When a substitutional Te impurity at the S site (Te_S) (next to 1 Ag and 3 In) in orthorhombic AgInS₂ (AIS) (space group Pmn2₁, no. 31) (substituted fraction x = 1/16) is calculated with MACE-MPA-0 (machine-learned potential), the substitution energy E_sub is 0.25 eV. When a substitutional As impurity at the Te site (As_Te) (site 3 of 4) in trigonal Cd₅MgSe₂Te₄ (space group P3m1, no. 156) (substituted fraction x = 1/12) is calculated with r²SCAN+rVV10 (remark: doubtful: it includes the strain energy of another functional's geometry), the substitution energy E_sub is 1.82 eV. We ran DFT-r2SCAN on a substitutional Ga impurity at the Zn site (Ga_Zn) in monoclinic ZnRhY₆ (space group C2/m, no. 12) (substituted fraction x = 1/4) and found that its substitution energy E_sub is -0.48 eV. When a substitutional Mn impurity at the Ti site (Mn_Ti) in hexagonal Al₂Ti (space group P6₃/mmc, no. 194) (substituted fraction x = 1/12) is calculated with r²SCAN+rVV10, the substitution energy E_sub is 1.20 eV. We ran DFT-PBEsol on a substitutional Cd impurity at the Pd site (Cd_Pd) in tetragonal AgPdLa₂Sb₄ (space group P4̄m2, no. 115) (substituted fraction x = 1/4) and found that its substitution energy E_sub is 0.36 eV. We ran DFT-r2SCAN on a substitutional As impurity at the S site (As_S) (next to 2 Mo and 1 W) in orthorhombic MoTiW₂S₈ (space group Pmm2, no. 25) (substituted fraction x = 1/32) (remark: doubtful: it includes the strain energy of another functional's geometry) and found that its substitution energy E_sub is 2.00 eV. We ran r²SCAN+D3(BJ) on a substitutional Sb impurity at the Po site (Sb_Po) (site 2 of 2) in hexagonal Cs₃PoSe (space group P6̄, no. 174) (substituted fraction x = 1/6) and found that its substitution energy E_sub is 2.37 eV. When Cu substituting for Pd in DyPdBi (space group F-43m) (1 in 8) is calculated with DFT-HSE06 (remark: doubtful: it includes the strain energy of another functional's geometry), the substitution energy E_sub is -14.66 eV. When Si substituting for Bi in Ag4BiSb (space group F-43m) (1 in 4) is calculated with DFT-r2SCAN (remark: doubtful), the substitution energy E_sub is 0.78 eV. We ran rVV10 on a substitutional Se impurity at the Ge site (Se_Ge) in tetragonal GeS₂ (germanium(IV) sulfide) (space group P4₂/nmc, no. 137) (substituted fraction x = 1/8) and found that its substitution energy E_sub is 2.32 eV. We ran DFT-r2SCAN on Ga substituting for In in Mg2AgInSe4 (space group I-42m) (1 in 5) and found that its substitution energy E_sub is 0.00 eV. When Nb substituting for Mo in MoInF6 (space group R-3) (1 in 4) is calculated with DFT-r2SCAN (remark: doubtful: two programs disagree under PBEsol), the substitution energy E_sub is -1.38 eV. We ran PET-OMAD-S (machine-learned potential) on a substitutional Bi impurity at the Zn site (Bi_Zn) (site 3 of 7) in triclinic ordered Mg₀.₁₂₅Zn₀.₈₇₅S₀.₈₇₅Te₀.₁₂₅ (space group P1, no. 1) (substituted fraction x = 1/14) and found that its substitution energy E_sub is 2.32 eV. We ran DFT (LDA) on a substitutional Sn impurity at the Ge site (Sn_Ge) in trigonal Al₃ZnSc₃Ge₂ (space group P31m, no. 157) (substituted fraction x = 1/6) (remark: doubtful: it includes the strain energy of another functional's geometry) and found that its substitution energy E_sub is 0.79 eV. When a substitutional Se impurity at the O site (Se_O) (next to 2 Si) in hexagonal Bi₂Si₃O₉ (space group P6₃/m, no. 176) (substituted fraction x = 1/18) is calculated with PBEsol+D3 (remark: doubtful: it includes the strain energy of another functional's geometry), the substitution energy E_sub is 4.82 eV. When a substitutional Au impurity at the Cu site (Au_Cu) in L12 ZnCu₃ (substituted fraction x = 1/24) is calculated with DFT-PBEsol, the substitution energy E_sub is -0.12 eV.